Compound & Symmetry & Case & Theory & Remark & Result \\
\hline
RbVN2 & I-42d & (101)-oriented surface & r²SCAN & may be polar & surface energy σ 1.20 J/m2 \\
Sc3Ni4Ge4 & Immm & - & r²SCAN & - & γ (most stable face and termination) 1.32 J/m2 \\
SmMoO4Br & C2/m & - & HSE & 4f levels left out & calculated min. direct gap 3.15 eV; calculated band gap including spin-orbit coupling 2.73 eV \\
Ca4Ta2O9 & P-3c1 & - & r²SCAN & - & ε_elec from r2SCAN 3.63 \\
Ag4Cu4Al8Te15S & P1 & - & HSEsol & - & calculated band gap including spin-orbit coupling 1.86 eV; density ρ 5.35 g/cc; E_compound − E_competing phases 18 meV atom⁻¹ \\
CuPS & Pnma & - & r²SCAN & - & net magnetization 0.00 μB/atom \\
Sc3InS & Pnma & (013) surface & r2SCAN+rVV10 & - & work function φ 4.15 eV \\
CsDyZnSe3 & Cmcm & (010) surface & r2SCAN+rVV10 & - & surface energy σ 0.34 J/m2 \\